{"formula": "Bi1 Cu1 Li2", "sg": "F-43m", "xc": "BLYP", "volume [Å³/atom]": 18.4}
{"formula": "ZnTe", "sg": "F-43m", "case": "+1.5% shear strain between [001] and [110]", "xc": "bond-order (force field)", "energy relative to the unstrained cell [meV/atom]": 0.508, "shear stress [GPa]": 0.396}
{"formula": "Cu5 Sb1 Y1", "sg": "P4/mmm", "xc": "DFT-PBEsol", "remark": "doubtful: the cell is unstable against strain in DFT", "elastic constant C11 [GPa]": 65.73, "elastic constant C12 [GPa]": 109.8, "elastic constant C13 [GPa]": 92.72, "elastic constant C33 [GPa]": 116.7, "elastic constant C44 [GPa]": 3.95}
{"formula": "In2Ga3P4Sb", "sg": "R3m", "case": "-1.6% biaxial strain in the (0001) plane", "xc": "PBE0", "volume [Å³/atom]": 23.5}
{"formula": "Y2AgSn", "sg": "Amm2", "xc": "hybrid DFT (HSE06)", "remark": "without LO-TO splitting", "top optical phonon [cm-1]": 171}
{"formula": "Cu10 In1 Sn1", "sg": "C2/m", "case": "biaxially strained by -2.4% in the (010) plane, cell otherwise fixed", "xc": "DFT (r2SCAN)", "mean distance to the nearest neighbour [Å]": 2.497, "shortest distance from Sn to its first shell of neighbours [Å]": 2.590, "longest distance from Sn to its first shell of neighbours [Å]": 2.696}
{"formula": "In2AlBN4", "sg": "I-4", "case": "+2% uniaxial strain along [110]", "xc": "DD-RSH-CAM", "computed smallest direct gap [eV]": 2.672}
{"formula": "Hf1 O6 Sn2", "sg": "P-31m", "xc": "hybrid DFT (HSE06)", "volume [Å³/atom]": 12.1}